Computed values

monoclinic HfO2 [P21/c] by DFT (PBEsol) → E − E_fluorite -73.40 meV per atom
anatase-type zirconia by MACE-MPA-0 (machine-learned potential) → E − E_fluorite -53.66 meV per atom